{"formula": "InGaZnO4 in the amorphous phase", "case": "Ga atom (bonded to 4 O; to 5 O without the defect; 2.29 Å from the defect) at an O vacancy (charge +2; the missing O was bonded to 1 In, 1 Ga and 1 Zn; nearest metals Zn at 2.0 Å, Ga at 2.3 Å, In at 2.5 Å, Ga at 3.1 Å and Ga at 3.3 Å)", "xc": "HSE06 on r²SCAN geometries", "remark": "such values missed their lab check; a learned potential made the glass", "C_Q(⁷¹Ga) [MHz]": 11.5}